Calculated properties

r2SCAN predicts that wurtzite AlN alloyed with Zn and Si at 16.7% and 16.7% of the cation sites, respectively ((0001) growth plane, +2% biaxial strain, one quasi-random Al32Zn8Si8N48 simulation cell, free of domain walls) (remark: the same calculation in r2SCAN+rVV10 missed its lab check) has a piezoelectric constant d33,f of a clamped film (along its normal) of 4.44 pm/V.

r2SCAN predicts that wurtzite-type GaN with indium substituted on 8.33% of the cation sites ((0001) growth plane, +3% biaxial strain, one quasi-random Ga44In4N48 simulation cell, free of domain walls) (remark: the same calculation in r2SCAN+rVV10 missed its lab check) has a piezoelectric constant d33,f of a clamped film (along its normal) of 3.62 pm/V.